Crystal & Space group & System & Theory & Result \\
\hline
tetradymite-type Sb2Te2Se & R-3m & - & an independent-particle absorption spectrum (r²SCAN+D4, shifted to HSE06's gap) & calculated height of the onset of absorption above the band gap 0.36 eV; birefringence at 589 nm 1.444; refractive index at 589 nm 5.71 \\
ZrV2O7 (zirconium pyrovanadate) & Pa-3, No. 205 & gap: HSE06, wavelength: 248, thickness: 500 & an independent-particle absorption spectrum (r²SCAN+U, shifted to HSE06's gap) & calculated height of the onset of absorption above the band gap 0.11 eV; refractive index at 248 nm 2.46; birefringence at 248 nm 0.000 \\
Sr(N3)2 & Fddd & - & an independent-particle absorption spectrum (r²SCAN, shifted to HSE06's gap) & calculated height of the onset of absorption above the band gap 0.38 eV; birefringence at 589 nm 0.661; refractive index at 589 nm 1.89 \\
Ge1 Hg3 O4 & P1, No. 1 & gap: HSE06, wavelength: 589, thickness: 500 & an independent-particle absorption spectrum (r²SCAN, shifted to HSE06's gap) & calculated height of the onset of absorption above the band gap 0.53 eV; refractive index at 589 nm 2.21; birefringence at 589 nm 0.488 \\
Ca5Sn2As6 & Pbam & - & an independent-particle absorption spectrum (r²SCAN, shifted to r²SCAN+rVV10's gap) & calculated height of the onset of absorption above the band gap 0.29 eV \\
Cs3AlO3 (cesium aluminum oxide) & P2_1/c, No. 14 & gap: HSE06, wavelength: 589, thickness: 500 & an independent-particle absorption spectrum (r²SCAN, shifted to HSE06's gap) & calculated height of the onset of absorption above the band gap 0.46 eV; refractive index at 589 nm 1.79; birefringence at 589 nm 0.037 \\
PbTi2O6 & Pbcn & gap: HSE06, wavelength: 589, thickness: 500 & an independent-particle absorption spectrum (r²SCAN, shifted to HSE06's gap) & calculated height of the onset of absorption above the band gap 0.18 eV; refractive index at 589 nm 2.51; birefringence at 589 nm 0.132 \\
SrCaYBiO6 & P21 & - & an independent-particle absorption spectrum (r²SCAN, shifted to HSE06's gap) & calculated height of the onset of absorption above the band gap 0.32 eV; birefringence at 589 nm 0.015; refractive index at 589 nm 2.03 \\
Ga2 Ge1 Te1 & I-42d, No. 122 & gap: HSE06, wavelength: 589, thickness: 500 & an independent-particle absorption spectrum (r²SCAN, shifted to HSE06's gap) & calculated height of the onset of absorption above the band gap 0.10 eV; refractive index at 589 nm 4.77; birefringence at 589 nm 0.024 \\
As1 Ba2 Cd1 P1 & Cmc2_1, No. 36 & gap: own, wavelength: 589, thickness: 500 & r2SCAN & calculated height of the onset of absorption above the band gap 0.30 eV; calculated Kane energy of the transition across the least direct gap 0.40 eV; refractive index at 589 nm 3.77; birefringence at 589 nm 0.223 \\
CaLu2O4 & Cmcm & gap: own, wavelength: 589, thickness: 500 & an independent-particle absorption spectrum (r²SCAN, shifted to PBE0's gap) & calculated height of the onset of absorption above the band gap 0.54 eV; refractive index at 589 nm 1.91; birefringence at 589 nm 0.068 \\
CuAu-ordered GaAlAs2 & P-4m2, No. 115 & - & an independent-particle absorption spectrum (r²SCAN, shifted to HSE06's gap) & calculated height of the onset of absorption above the band gap 0.11 eV; birefringence at 589 nm 0.020; refractive index at 589 nm 3.45 \\
Ag2 Hg1 Si1 Te4 & I-4, No. 82 & - & an independent-particle absorption spectrum (r²SCAN+rVV10, shifted to HSE06's gap) & calculated height of the onset of absorption above the band gap 0.04 eV; birefringence at 589 nm 0.068; refractive index at 589 nm 4.21 \\
Al2 Ge1 S1 & I-42d, No. 122 & gap: HSE06, wavelength: 589, thickness: 500 & an independent-particle absorption spectrum (r²SCAN, shifted to HSE06's gap) & calculated height of the onset of absorption above the band gap 0.57 eV; refractive index at 589 nm 3.36; birefringence at 589 nm 0.106 \\
Hg2CdTe3 (mercury cadmium telluride) & Cc, No. 9 & - & an independent-particle absorption spectrum (r²SCAN, shifted to HSE06's gap) & calculated height of the onset of absorption above the band gap 0.04 eV; birefringence at 589 nm 0.060; refractive index at 589 nm 3.52 \\
ZrVO4 (zirconium vanadium oxide) & P2/c, No. 13 & - & an independent-particle absorption spectrum (r²SCAN, shifted to HSE06's gap) & calculated height of the onset of absorption above the band gap 0.10 eV; birefringence at 589 nm 0.130; refractive index at 589 nm 2.33 \\